With PBEsol, we obtain for Ga substituting for Al (site 4 of 5) in WMoAl10 (space group P312) (1 in 40) a density of states within about 0.4 eV of the Fermi energy of 0.193 states/eV per atom.
Calculations on MgZnLa4O8 (space group Cmmm) with revTPSS (remark: doubtful) yield a harmonic average of the effective mass of holes over crystal directions of 1.684 m₀.
With PBE0@PBE, we obtain for monoclinic aluminum niobate a calculated band gap Eg of 6.24 eV.
Calculations on the (100) surface of ZrS2 (space group Pca21) (9.6 Å film) with LDA (remark: doubtful: it includes the strain energy of another functional's geometry) yield an E_surf of 1.13 J/m².
With PBE, we obtain for the ordered Hf0.25Ti0.75(110) surface (space group Pmmm, #47) (film thickness 9.7 Å) (remark: doubtful: the cells may differ in a second way, such as a distortion that only some of them made, so their differences needn't come from the stated change) an E_vac − EF of 4.38 eV.
Calculations on the (010) face of titanium niobium oxide TiNbO4 (space group Pnc2, #30) (film thickness 4.7 Å) with PBE yield a net magnetic moment μ of 0.00 Bohr magnetons per atom.
With HSE06@PBE, we obtain for a sheet of 3R-molybdenum diselenide (N = 4 layers) (remark: doubtful) an E_vac − E_VBM of 4.89 eV.
Calculations on a sheet of NbSTe (space group R3m) (1 layer) with MS2 (remark: doubtful) yield an E_vac − EF of 5.02 eV.
With PBE, we obtain for a substitutional Pb impurity at the Ge site (Pb_Ge) (next to 4 Si) in ordered Si0.5Ge0.5 (space group P-3m1, #164) (1 out of 16) a ΔE_sub of 1.32 eV.
Calculations on the Ga2AlPSb2(11-20) surface (space group P3m1, #156) (film thickness 6.3 Å) with RPBE yield an E_vac − E_VBM of 4.88 eV.
With PBE+D3, we obtain for a neutral N interstitial in β-Ge3N4 (space group P63/m) (28-atom cell) (remark: doubtful) a calculated widest band gap in the vicinity of the Fermi level of 0.701 eV.
Calculations on the indium aluminum oxide InAlO3 (space group R3c, #161) with PBEsol yield a bulk elastic modulus of 181 GPa.
Calculations on ordered Ge0.75Si0.25 (space group P3m1, #156) with rSCAN yield a calculated widest band gap in the vicinity of the Fermi level of 0.422 eV and a calculated ε(lowest unoccupied) − ε(highest occupied) of 0.422 eV.
With PBEsol, we obtain for the (001) surface of GaHg (space group P213) (11.4 Å film) a density of states within about 0.2 eV of the Fermi energy of 0.311 states/eV per atom.
Calculations on a (100) film of SnO2 (about 12 Å thick) with PBEsol yield a cell parameter a of 3.206 Å, a unit-cell edge length b of 4.762 Å, an average nearest-neighbor distance of 2.045 Å and an out-of-plane distance between the outermost atoms of 11.73 Å.
Calculations on a sheet of WSSe (space group P3m1, #156) (1 layer thick) with r²SCAN+D3(BJ) yield an enthalpy of formation of -0.70 eV atom⁻¹.
Calculations on a sheet of ordered Hf0.5Zr0.5SeTe (space group Cm, #8) (1 layer thick) with rev-vdW-DF2 yield a calculated band gap Eg of 0.00 eV.
Calculations on the scandium aluminum nitride Sc2AlN3 (space group C2/m, #12) with PET-OMat-S (machine-learned potential) yield a bulk elastic modulus of 209 GPa.
Calculations on a sheet of ordered Hf0.5Zr0.5S2 (space group P21/m, #11) (N = 2 layers) with PBE+D3(BJ) yield a calculated band gap Eg of 1.03 eV.
Calculations on a substitutional N impurity at the O site (N_O) in rock-salt strontium oxide (1 out of 16) with MACE-MPA-0 (machine-learned potential) yield a ΔE_sub of 5.31 eV.
Calculations on the chalcopyrite copper indium telluride(110) surface (film thickness 4.4 Å) with HSE06 yield an E_vac − E_VBM of 5.33 eV.
Calculations on ordered Cd0.25Mg0.5Zn0.25Te (space group Pm, #6) with PBEsol yield a mean atomic volume of 32.2 Å³/atom.
Calculations on a substitutional O impurity at the N site (O_N) in rock-salt zirconium nitride (1 out of 16) with PBE yield a cell parameter a of 4.587 Å, an average distance from the impurity site to the 6 nearest atoms of 2.385 Å and a ΔV_atom/V_atom of 0.185 %.
With SevenNet-0 (machine-learned potential), we obtain for AlIn3BP5 (space group Cm) a bulk elastic modulus of 71 GPa.